Relaxed structures from a DFT study of the reaction Al(C2H5)3* → Al(C2H5)2* + C2H5* on Al/Sc-terminated Al3Sc(111) precovered with 2.5 Me-amd per nm²

They can include metastable forms and reference structures, such as a clean host or a free molecule. Learned potentials proposed many of the starting structures, and made any amorphous part.

A slab (Al84C20H45N10Sc28), relaxed in rev-vdW-DF2 with the first 56 atoms held:
187
Lattice="15.3199 0 0 -7.66 13.2674 0 0 0 27.5" pbc="T T F"
Sc 0 0 6
Al 7.66 0 6
Al 2.736 0.948 6
Al 10.396 0.948 6
Sc 5.471 1.895 6
Al 13.131 1.895 6
Al 0.547 2.843 6
Al 8.207 2.843 6
Al 3.283 3.791 6
Sc 10.943 3.791 6
Al -1.641 4.738 6
Al 6.019 4.738 6
Sc 1.094 5.686 6
Al 8.754 5.686 6
Al -3.83 6.634 6
Al 3.83 6.634 6
Al -1.094 7.581 6
Sc 6.566 7.581 6
Al 1.641 8.529 6
Al 9.301 8.529 6
Sc -3.283 9.477 6
Al 4.377 9.477 6
Al -0.547 10.424 6
Al 7.113 10.424 6
Al -5.471 11.372 6
Sc 2.189 11.372 6
Al -2.736 12.32 6
Al 4.924 12.32 6
Al 6.019 0.316 8.364
Al 13.678 0.316 8.364
Al 1.094 1.264 8.364
Sc 8.754 1.264 8.364
Al 3.83 2.211 8.364
Al 11.49 2.211 8.364
Sc -1.094 3.159 8.364
Al 6.566 3.159 8.364
Al 1.641 4.107 8.364
Al 9.301 4.107 8.364
Sc 4.377 5.054 8.364
Al 12.037 5.054 8.364
Al -0.547 6.002 8.364
Al 7.113 6.002 8.364
Al 2.189 6.95 8.364
Sc 9.848 6.95 8.364
Al -2.736 7.897 8.364
Al 4.924 7.897 8.364
Sc 0 8.845 8.364
Al 7.66 8.845 8.364
Al -4.924 9.793 8.364
Al 2.736 9.793 8.364
Al -2.189 10.74 8.364
Sc 5.471 10.74 8.364
Al 0.547 11.688 8.364
Al 8.207 11.688 8.364
Sc -4.377 12.636 8.364
Al 3.283 12.636 8.364
Al 9.832 2.55 10.702
Sc 2.194 2.553 10.695
Al 12.64 3.472 10.716
Al 2.769 5.381 10.734
Al 10.391 5.403 10.715
Sc -2.191 6.318 10.72
Al -4.393 8.194 10.718
Sc 3.295 8.237 10.724
Al -1.608 9.141 10.694
Al -3.821 11.09 10.707
Sc -1.08 12.021 10.742
Al 4.368 0.64 10.751
Sc 12.014 0.636 10.773
Al -0.547 1.598 10.769
Al 7.087 1.618 10.758
Al 4.921 3.505 10.772
Al -0.023 4.404 10.762
Al 5.502 6.341 10.833
Al 0.531 7.312 10.759
Al 8.193 7.285 10.824
Al 1.113 10.121 10.755
Sc 8.773 10.143 10.773
Al 3.805 11.064 10.756
Al 6.574 12.008 10.758
Al -6.006 12.975 10.783
Al 6.014 9.184 10.862
Al 1.618 13.015 10.866
Sc 7.669 4.429 10.998
Sc 10.988 3.811 12.949
Al 2.724 0.939 13.039
Sc 1.081 5.7 13.027
Al 3.775 6.591 13.005
Sc -3.252 9.451 12.952
Al -0.579 10.258 13
Al 4.981 12.163 13.014
Al 13.143 2.005 13.098
Al 9.423 8.499 13.052
Al 1.573 8.559 13.147
Al 7.06 10.46 13.103
Al -2.802 12.304 13.052
Al 7.613 0.085 13.172
Al 10.371 1.066 13.226
Sc 5.435 1.905 13.231
Al 0.548 2.912 13.195
Al 3.269 3.826 13.192
Al -3.801 6.615 13.169
Sc 2.122 11.443 13.228
Sc 0 0.014 13.268
Al -1.617 4.738 13.271
Al -1.095 7.561 13.307
Al 5.943 4.772 13.361
Al 8.891 5.721 13.384
Al 4.254 9.481 13.428
Al -5.401 11.372 13.446
Al 8.258 2.781 13.545
Sc 6.587 7.609 13.474
N 0.546 12.435 14.943
N 2.761 13.144 14.959
H 12.367 0.617 15.159
N 6.183 5.586 15.235
H -1.491 11.971 15.163
N 8.487 5.975 15.342
N 5.835 1.975 15.438
H 4.085 5.549 15.368
N 4.372 8.945 15.358
N -5.422 11.536 15.404
N -7.102 13.129 15.434
H 3.894 1.182 15.468
N 8.048 2.666 15.517
H 10.31 6.984 15.531
N 6.663 8.764 15.463
H -4.162 9.87 15.496
H 14.359 1.299 15.567
H 10.103 3.027 15.634
H 2.473 8.08 15.566
H 8.753 8.829 15.571
C 1.707 12.607 15.611
C 11.629 0.084 15.771
C -0.568 11.918 15.755
C 4.954 5.509 16.039
C 7.324 5.763 15.95
H -0.422 10.864 16.046
C 6.921 2.281 16.144
C 9.662 6.336 16.142
C 3.142 8.756 16.125
C 5.518 9.082 16.054
C -4.468 10.713 16.141
C -6.153 12.445 16.07
H 4.432 12.4 16.088
C -0.212 0.823 16.219
C 4.659 1.528 16.183
C 7.882 9.124 16.174
C 9.254 2.846 16.316
H 2.582 9.694 16.288
H 7.959 10.212 16.338
H 10.264 5.454 16.415
H -3.552 11.263 16.425
H 0.407 1.649 16.616
H 4.884 4.559 16.598
H 11.418 0.708 16.656
H 4.869 6.351 16.744
H -0.718 12.534 16.657
H 4.193 2.338 16.778
H 4.878 0.68 16.86
H 9.509 1.951 16.912
H 9.193 3.703 17.007
H -4.907 10.264 17.05
H 14.57 0.348 17.063
H 9.404 6.897 17.05
H 3.338 8.279 17.1
C 1.816 12.206 17.064
H 7.961 8.622 17.156
H 1.201 11.329 17.288
C 5.511 9.698 17.436
H 6.119 10.619 17.41
H 2.847 11.985 17.351
C 7.239 5.754 17.46
C -5.888 12.716 17.534
H 1.819 0.533 17.715
C 6.896 2.168 17.656
H 1.461 13.03 17.71
H 6.526 4.997 17.804
H 6.878 6.727 17.834
H 4.501 9.966 17.764
H 8.207 5.552 17.926
H -4.952 12.272 17.882
H 7 1.116 17.974
H 5.936 2.519 18.06
H 7.698 2.737 18.133
H 5.963 9.044 18.199
H -6.707 12.326 18.163
